With r2SCAN-D4//PBE0-D3(BJ), we obtain for the gas-phase reaction Si(OMe)3(OiPr) → SiH(OMe)3 + Me2CO (remark: not checked against measurements) a molar enthalpy of reaction, Δ_rH_m, at 298 K of 170.8 kJ/mol. With CCSD(T)//PBE0-D3(BJ), we obtain for the gas-phase reaction Al(Me-amd)Cl2 → AlCl2 + Me-amd (Me-amd: N,N'-dimethylacetamidinate) (remark: not checked against measurements; the program warned about an electronic state) a 298 K enthalpy of reaction of 536.3 kJ/mol. With PBE0-D3(BJ)//ωB97X-D3(BJ), we obtain for the gas-phase addition of CH4 to OsO4 to form OsO2(CH3O)(OH) (remark: not checked against measurements) a H(products) − H(reactants) at 298 K of -35.4 kJ/mol. Calculations on the gas-phase reaction GeCl3(StBu) → GeCl3(SH) + Me2C=CH2 with CCSD(T)//PBE0-D3(BJ) (remark: not checked against measurements) yield a molar enthalpy of reaction, Δ_rH_m, at 298 K of 83.6 kJ/mol. Calculations on the gas-phase addition Ta((CH3)3CN)(N(CH3)2)3 + BH3 → TaH(BH2NC(CH3)3)(N(CH3)2)3 with PW6B95-D3(BJ)//ωB97X-D3(BJ) (remark: not checked against measurements) yield a H(products) − H(reactants) at 298 K of -135.6 kJ/mol. Calculations on the gas-phase reaction ZnCl2 + HCOOH → Zn(HCOO)Cl + HCl with PBE0-D3(BJ)//ωB97X-D3(BJ) yield a H(products) − H(reactants) at 298 K of 31.2 kJ/mol. With CCSD(T)//PBE0-D3(BJ), we obtain for the gas-phase reaction Zn(iPr)Cl → ZnHCl + propene (remark: not checked against measurements) a molar enthalpy of reaction, Δ_rH_m, at 298 K of 96.7 kJ/mol. With r2SCAN-D4//ωB97X-D3(BJ), we obtain for the gas-phase ligand exchange MoCl4 + Si2H6 → MoHCl3 + SiH3SiH2Cl (remark: not checked against measurements) a H(products) − H(reactants) at 298 K of 28.1 kJ/mol. With PBE0-D3(BJ)//ωB97X-D3(BJ), we obtain for the homogeneous gas reaction PtF6 + SiH3 → PtF5 + SiH3F (abstraction route) (remark: the same calculation in ωB97M-V missed its lab check on transition metals' reaction enthalpies; strong spin-orbit coupling is left out) a H(products) − H(reactants) at 298 K of -404.6 kJ/mol. With CCSD(T)//ωB97X-D3(BJ), we obtain for the oxidative addition reaction RhCl(PF3) + SiH4 → RhH(SiH3)Cl(PF3) in the gas phase (remark: the same calculation in ωB97M-V missed its lab check on transition metals' reaction enthalpies) a H(products) − H(reactants) at 298 K of -197.5 kJ/mol. With PBE0-D3(BJ)//ωB97X-D3(BJ), we obtain for the gas-phase reaction In(CH3)3 + CH3OH → In(CH3O)(CH3)2 + CH4 a H(products) − H(reactants) at 298 K of -66.5 kJ/mol. Calculations on the oxidative addition reaction Ni(CO)3 + HCl → NiHCl(CO)3 in the gas phase with r2SCAN-D4//ωB97X-D3(BJ) (remark: the same calculation in ωB97M-V missed its lab check on transition metals' reaction enthalpies) yield a H(products) − H(reactants) at 298 K of 19.7 kJ/mol. With RPBE//PBE0-D3(BJ), we obtain for the gas-phase reaction CHCCHCHCHO → CHCHCCH + HCO (remark: not checked against measurements) a 298 K enthalpy of reaction of 382.5 kJ/mol. Calculations on the gas-phase reaction WO2I2 + H2 → WO2HI + HI with r2SCAN-D4//PBE0-D3(BJ) (remark: not checked against measurements) yield a molar enthalpy of reaction, Δ_rH_m, at 298 K of 128.2 kJ/mol. Calculations on the gas-phase reaction SiMe3(NEt2) + NH3 → SiMe2(NH2)(NEt2) + CH4 with r2SCAN-D4//PBE0-D3(BJ) yield a molar enthalpy of reaction, Δ_rH_m, at 298 K of -67.2 kJ/mol. Calculations on the gas-phase reaction PdCp(allyl) + HF → PdCpF + propene with r2SCAN-D4//PBE0-D3(BJ) (remark: not checked against measurements; a ground state's spin is unsure) yield a molar enthalpy of reaction, Δ_rH_m, at 298 K of 121.4 kJ/mol. With optB88-vdW//PBE0-D3(BJ), we obtain for the gas-phase reaction Zn(C2H5)(acac) → ZnH(acac) + C2H4 (acac: acetylacetonate) (remark: the same calculation in ωB97M-V missed its lab check) a 298 K enthalpy of reaction of 90.9 kJ/mol. With PBE0-D3(BJ)//ωB97X-D3(BJ) (ωB97X-V for some structures), we obtain for the gas-phase oxidative addition Ru(PhEt) + NH3 → RuH(PhEt)(NH2) (PhEt: ethylbenzene) (remark: the same calculation in ωB97M-V missed its lab check on transition metals' reaction enthalpies) a H(products) − H(reactants) at 298 K of -162.5 kJ/mol. With ωB97M-V//PBE0-D3(BJ) in PySCF, we obtain for the gas-phase reaction Ni(CO)4 → Ni(CO)3 + CO (remark: this method missed its lab check; unsure, as CCSD(T) disagrees) a 298 K enthalpy of reaction of 88.6 kJ/mol. Calculations on the gas-phase reaction Si(CH3)3(N(CH3)2) + cyclo[OSiH2OSiH2OSiH2] → Si(CH3)3(OSiH2OSiH2OSiH2N(CH3)2) (second reactant: a molecular model of a siloxane ring of three Si; surface modeled: silica) with PW6B95-D3(BJ)//ωB97X-D3(BJ) (remark: not checked against measurements) yield a H(products) − H(reactants) at 298 K of -57.7 kJ/mol. With ωB97M(2)//PBE0-D3(BJ), we obtain for the gas-phase reaction AlH2(CH3O) → AlH2 + CH3O (remark: not checked against measurements) a 298 K enthalpy of reaction of 484.8 kJ/mol. Calculations on the gas-phase insertion NbH3Cp2 + SiH2 → NbH2(SiH3)Cp2 with PBE0-D3(BJ)//ωB97X-D3(BJ) (remark: the same calculation in ωB97M-V missed its lab check on transition metals' reaction enthalpies) yield a H(products) − H(reactants) at 298 K of -292.0 kJ/mol. Calculations on the homogeneous gas reaction InF3 + SiCl3 → InF2 + SiCl3F (abstraction route) with PW6B95-D3(BJ)//ωB97X-D3(BJ) yield a H(products) − H(reactants) at 298 K of -218.3 kJ/mol. With r2SCAN-D4//PBE0-D3(BJ), we obtain for the gas-phase reaction CoCp(CO)2 + NH3 → Co(NH2)(CO)2 + CpH (remark: not checked against measurements; a ground state's spin is unsure) a molar enthalpy of reaction, Δ_rH_m, at 298 K of 210.8 kJ/mol.